SnC$_{3}$ (No. 115), -1.6% axial strain in the [001] direction / PBE / cell volume per atom 10.3 Å^3/atom
Ti$_{6}$PtPd (No. 123) / PBE / heat of formation -0.38 eV atom⁻¹
Au2Ga2Se3Te (P3m1) / PBE+D3(BJ) / cell volume per atom 25.5 Å^3/atom
Cd$_{6}$S$_{4}$SeTe (No. 156) / PBEsol / heat of formation -0.56 eV atom⁻¹
Sn$_{3}$Ge$_{3}$N$_{8}$ (No. 174), +3% (0001) biaxial strain / PBEsol (remark: doubtful: the gap is so narrow that the bands may be crossed or inverted) / computed direct band gap 0.066 eV
TaNbAsP (No. 44), biaxially strained by -3.6% in the (010) plane, cell otherwise fixed / PBEsol / DOS near E$_{F}$ (about ±0.2 eV) 0.152 states/eV per atom / average electron speed at the Fermi level 3.855 10⁵ m/s / energy relative to the unstrained structure 61.73 meV/atom / average in-plane stress (tensile positive) -18.01 GPa
Zn$_{4}$S$_{3}$Se (No. 156) / Stillinger-Weber (force field) / cell volume per atom 20.6 Å^3/atom
ZrMoSi4 (Cmme) / PBE / DOS near E$_{F}$ (about ±0.4 eV) 0.301 states/eV per atom
CdMnTe2 (Cm), +1.5% uniaxial strain along [010], other dimensions held / PBEsol / total magnetic moment per atom 0.00 Bohr magnetons per atom
MnFePt$_{3}$Ni$_{3}$ (No. 99) / MACE-MPA-0 (machine-learned potential) / B$_{0}$ 210 GPa
Ti$_{3}$VSi$_{8}$ (No. 21) / LDA / cell volume per atom 13.2 Å^3/atom
Al2Ga2PAs3 (Pm) / PBEsol (remark: without LO-TO splitting) / highest optical phonon frequency at Γ 412 1/cm
Hf2S3Te (Ima2) / MACE-MPA-0 (machine-learned potential) / cell volume per atom 25.4 Å^3/atom
Sn$_{2}$NBr, 2D sheet / PBEsol / CBM depth below vacuum 4.79 eV
CuPb$_{3}$O$_{4}$ (No. 42) / PW91 (remark: doubtful) / electron band mass 0.78 m_0
Ni$_{3}$Ag$_{3}$Sn$_{2}$ (No. 115) / PET-OMat-S (machine-learned potential) / B$_{0}$ 114 GPa